Computed values

Eliashberg theory (on r2SCAN's linear response, with PBEsol's spin-orbit correction) run on Nb2Te2Se in P21/m finished: Sommerfeld coefficient γ in r2SCAN, with any correction for spin-orbit coupling = 10.61 mJ/(mol K²), superconducting temperature by anisotropic Eliashberg theory in r2SCAN, with any correction for spin-orbit coupling = 5.1 K, electron-phonon coupling λ in r2SCAN, with any correction for spin-orbit coupling = 0.83, superconducting temperature by isotropic Eliashberg theory in r2SCAN, with any correction for spin-orbit coupling = 4.5 K, spread of the superconducting gap over the Fermi surface in r2SCAN, with any correction for spin-orbit coupling = 69 %, London penetration depth without defects in r2SCAN, with any correction for spin-orbit coupling = 165 nm